formula; space group; system; functional; remark; result; experiment
HoRu2Ge2; I4/mmm; -; PBEsol+SOC; -; "density of states within about 0.2 eV of the Fermi level 1.192 states/eV per atom; largest spin moment on one atom 3.459 μB; largest orbital moment on one atom, in size 3.636 μB"; ordered moment 6.6 μB (for Ho)
TaNbSn (100); #107; d_slab = 5.3 Å; HSE06; -; work function 3.91 eV; -
ScHfIr2; I4/mmm; (100) surface, 8.8 Å film; BEEF-vdW; doubtful; density of states within about 0.2 eV of the Fermi level 0.616 states/eV per atom; -
La3Rh2In2Ga; #38; -; r²SCAN; doubtful: the reference from which the result counts may be unsound; energy of mixing from La3Rh2In3 and La3Rh2Ga3 in the P-62m structure 3.358 meV/atom; -
X2-Sc2SiO5; #15; neutral He interstitial defect, 32 atoms per supercell; RS-DDH; -; "calculated widest gap near the Fermi level 7.169 eV; calculated gap between filled and empty levels 7.169 eV"; -
TaRuFeAl; F-43m; Mn substituting for Fe, 1 in 8; PBEsol+DMFT; -; "largest lasting moment of a d shell in the paramagnet 0.613 μB; largest instantaneous moment of a d shell 1.892 μB"; -
AuIn (10-10); #194; d_slab = 11.2 Å; HISS+SOC; -; calculated band gap 0.00 eV; bulk AuIn (phase not stated): band gap 0 eV (a metal, no gap)
ordered Hg0.625Zn0.375Te; #1; Cd substitutional on Zn (site 2 of 3), substituted fraction x = 1/6; TM; doubtful: it includes the strain energy of another functional's geometry; substitution energy -0.03 eV; -